First-principles data

indium monotelluride-II, +2% uniaxial strain along [110] / LDA / DOS within ~0.2 eV of E_F 0.438 states/eV per atom / average band velocity magnitude at E_F 10.52 10⁵ m/s / E(ε) − E(0) 1.532 meV atom⁻¹ / longitudinal stress in uniaxial tension (+) or compression (−) 0.908 GPa
MgZr3Ir2NiIn2 (Amm2, No. 38) / AM05 / DOS within ~0.2 eV of E_F 0.636 states/eV per atom
YSc2Pd3 (P4/mmm, No. 123), at 5 GPa / PBEsol / DOS within ~0.2 eV of E_F 0.664 states/eV per atom
TiCo4Ir (F-43m) / mBEEF (remark: doubtful) / DOS within ~0.2 eV of E_F 0.903 states/eV per atom / spin polarization P close to the Fermi level -46.55 % / maximum spin magnetic moment on a single atom 1.765 Bohr magnetons
RuIr (P-3m1, No. 164), -3% biaxial strain in the (0001) plane, other dimensions held / rev-vdW-DF2 (remark: doubtful: the average over energy may be far from the value at the Fermi level itself, and can even change the other way) / DOS within ~0.2 eV of E_F 0.848 states/eV per atom
ScCuPb (P-62m, No. 189), +1.6% biaxial strain in the (10-10) plane / WC / DOS within ~0.2 eV of E_F 0.228 states/eV per atom
Au4B (R-3m) / SCAN / DOS within ~0.2 eV of E_F 0.317 states/eV per atom
YSc2Ge4 (Immm), on the lattice of YSc2Si4 / rev-vdW-DF2 / DOS within ~0.2 eV of E_F 0.324 states/eV per atom
Zr6PdSe2 (P-62m), at 5 GPa / PBEsol / DOS within ~0.2 eV of E_F 0.561 states/eV per atom
VMoS2Te2 (R3m) / LDA / DOS within ~0.2 eV of E_F 0.362 states/eV per atom / spin polarization P close to the Fermi level -57.80 % / maximum spin magnetic moment on a single atom 0.711 Bohr magnetons
RuCoIr6 (P4/mmm, No. 123) / LDA / DOS within ~0.2 eV of E_F 1.144 states/eV per atom
SrPdGa (P-62m, No. 189) / r2SCAN / DOS within ~0.2 eV of E_F 0.514 states/eV per atom / elastic constant C11 59.41 GPa / elastic constant C12 62.27 GPa / elastic constant C13 52.89 GPa / elastic constant C33 102.5 GPa / elastic constant C44 34.28 GPa